First-principles data

With DFT-PBEsol, we obtain for Zr4PbCdC2 (space group P-6m2) a formation energy of -0.69 eV per atom.
Calculations on 1T-PtSe2 (space group P-3m1) with DFT-r2SCAN (remark: doubtful: it includes the strain energy of another functional's geometry) yield a formation energy of -0.43 eV per atom.
With GLLB-SC, we obtain for Cd3Zn3Se5Te (space group P3m1) (+1.6% biaxial strain in the (0001) plane) a directionally averaged hole effective mass (harmonic mean) of 0.303 m0.
Calculations on FeAu (space group P4/mmm) with DFT-r2SCAN yield a formation energy of 0.10 eV per atom.
With DFT-PBEsol, we obtain for CoNiCu3 (space group Fmm2) (Fmm2 ordering) an electronic DOS in a window of about ±0.4 eV centered on the Fermi energy of 0.707 states/eV per atom, a spin polarization P close to the Fermi level of -48.51 %, a maximum local spin moment of 1.625 μ_B and a total energy with respect to the I4mm-ordered phase of 1.414 meV atom⁻¹.
Calculations on ordered HgSn0.5Si0.5P2 (space group Aem2) with PET-MAD-S 1.6+D3(BJ) (machine-learned potential) yield a volume of 22.9 Å3/atom.
With EAM (force field), we obtain for FeCo3Pd (space group P-1) (+1.5% [010] uniaxial strain, lateral dimensions fixed) a strain-induced change in total energy of 2.116 meV atom⁻¹ and a tension-positive uniaxial stress of 3.682 GPa.
With DFT-HSE06, we obtain for Ca4SnTe5 (space group I4/mmm) a calculated minimum direct band gap of 0.995 eV.